Computed values

We ran HSE06 on r2SCAN geometries on an In atom (bonded to 6 O; 3.44 Å from the defect) at interstitial H (charge +1; as a hydroxyl; nearest metals Zn at 2.5 Å, Ga at 2.5 Å, In at 2.6 Å, In at 3.4 Å and In at 3.4 Å) in amorphous-phase InGaZnO4 (remark: such values missed their lab check, which had only other elements; a learned potential made the glass) and found that its ¹¹⁵In nuclear quadrupole coupling constant (C_Q) is 319 MHz.